First-principles data

r2SCAN meta-GGA gives N_O in amorphous In-Ga-Zn-O (In:Ga:Zn = 2:2:1) (n-type limit (EF at the CBM), chemical potentials set by ½N2 and ½O2, original first shell of the O site: Ga at 1.79 Å, In at 2.10 and 2.12 Å) (remark: a learned potential made the glass; not checked against measurements, and a related check on crystals missed; a single hole may be bound too weakly; one site in one model) an E^f (q = 0) of 4.53 eV. a collision-limit estimate on CCSD(T)//PBE0-D3(BJ) predicts that the gas-phase reaction Rh(iPr-amd)(chd) → Rh(chd) + iPr-amd (chd: 1,3-cyclohexadiene, iPr-amd: N,N'-diisopropylacetamidinato) (remark: not checked against measurements; a structure keeps a stray imaginary mode) has a log10(k∞,max/s⁻¹) at 200 °C of -27.6, a log10(k∞,max/s⁻¹) at 300 °C of -19.0 and a log10(k∞,max/s⁻¹) at 400 °C of -13.0. r²SCAN+rVV10 gives (3-dimethylaminopropyl)dimethylindium adsorbed on bare β-Ga2O3(010) (0.73 intact molecules per nm²) (remark: partly dissociated, with a bond stretched by over 18%; the surface is metastable, as it has a lower form; at best metastable, as a reacted form is lower in r2SCAN+rVV10) a net Bader charge of the adsorbate of 0.41 e and an adsorbate-induced shift of the vacuum level of -1.43 eV. r²SCAN+rVV10 predicts that tetragonal (P42/nmc) ZrO2 doped with 6.25 at.% Ce (cation basis) (epitaxially strained to the (001) plane of the polar phase at -3% biaxial strain, in its own lowest-energy orientation, single Zr30Ce2O64 SQS) has a mean BEC of Ce of 5.43 e, a mean BEC of Zr of 5.48 e and a mean BEC of O of -2.74 e. PBEsol on HSE06 geometries predicts that an N dangling bond (backed by two Si) (charge +1; 0.7 Å into the Si from the interface; nearest its centre are N at 0.0 Å, Si at 1.7 Å and Si at 1.8 Å) in a stack of Si3N4/Si(001) stack (remark: atoms' shifts narrowly missed their lab check; one small model of the interface) has a defect-induced N 1s BE shift in the initial-state approximation (one atom, 3.0 Å from the defect center) of 0.38 eV, a defect-induced Si 2p BE shift in the initial-state approximation (one atom, 3.0 Å from the defect center) of 0.22 eV, a defect-induced N 1s BE shift in the initial-state approximation (one atom, 3.2 Å from the defect center) of 0.71 eV, a defect-induced Si 2p core-level binding energy shift (initial-state approximation, single atom at 3.5 Å from the defect centre, lower-valued of 2 groups there) of 0.19 eV, an initial-state ΔBE(Si 2p) due to the defect (single atom, higher ΔBE of 2 site types 3.5 Å from defect center) of 0.62 eV and a defect-induced Si 2p BE shift in the initial-state approximation (one atom, 3.8 Å from the defect center) of 0.83 eV. r2SCAN meta-GGA predicts that an O atom (bonded to 2 Ga and 2 Zn; 2.91 Å from the defect) at interstitial H (charge -1; as a hydroxyl; nearest metals Zn at 2.3 Å, Ga at 2.3 Å, Ga at 2.5 Å, Ga at 3.2 Å and Zn at 3.3 Å) in a-Ga-Zn-O (cation ratio Ga:Zn = 1:1) (remark: not checked against measurements; a learned potential made the glass; it may ionize in a larger cell; metals trap two of the electrons, and in HSE06 such forms are almost never as stable as charge +1; includes a lasting rearrangement of the glass; without the cell's charged background, about 0.2 eV higher per unit of positive charge; with the core hole its sign may differ) has a ΔEB(O 1s, initial state) with respect to the pristine-film O average of 0.18 eV and an initial-state O 1s core-level binding energy shift relative to the same atom in the defect-free structure of -0.20 eV. r²SCAN with half a core hole predicts that the O atom (of those within 4 Å) whose 1s level changes most at an O vacancy (charge 0) in amorphous indium gallium zinc oxide with an atomic ratio of In:Ga:Zn = 2:1:2 (remark: such values missed their lab check; a learned potential made the glass; some sites may ionize in a larger cell) has a site-averaged O K-edge XANES onset energy (16 sites, 0.25 Mb cross-section criterion, 1 eV broadening, energy scale aligned with the measured ZnO peak) of 531.69 eV, a lowest site-resolved O K-edge NEXAFS onset (16 sites, threshold of 0.25 Mb, spectra broadened by 1 eV and calibrated to the experimental peak of ZnO) of 530.72 eV, a highest site-resolved O K-edge NEXAFS onset (16 sites, threshold of 0.25 Mb, spectra broadened by 1 eV and calibrated to the experimental peak of ZnO) of 532.74 eV, an O K-edge NEXAFS onset scatter (1σ, N = 16 sites) of 0.62 eV, an onset energy of oxygen K-shell absorption (0.25 Mb crossing, 1 eV spectral broadening, calibrated with the measured ZnO peak, average of the 4 atoms with bonds to 2 Ga and 1 Zn) of 532.43 eV and an onset energy of oxygen K-shell absorption (0.25 Mb crossing, 1 eV spectral broadening, calibrated with the measured ZnO peak, average of the 4 atoms with bonds to 2 In and 2 Zn) of 531.34 eV. harmonic transition-state theory on optB88-vdW//rev-vdW-DF2 predicts that the reaction CH3C(CH2)NC(CH3)NC(CH2)CH3* → CH3C(CH2)NC(CH3)NCCH3* + CH2* on Ni-terminated δ-Ni2Si(100) (axes b < a < c) (remark: the same calculation in rev-vdW-DF2 missed its lab check on barriers) has a log10 of the forward rate constant in s⁻¹ at 200 °C of -3.1, a log10 of the forward rate constant in s⁻¹ at 300 °C of -0.2, a log10 of the forward rate constant in s⁻¹ at 400 °C of 1.9 and a log10 of the reverse rate constant in s⁻¹ at 300 °C, per site at unit coverages of 9.1.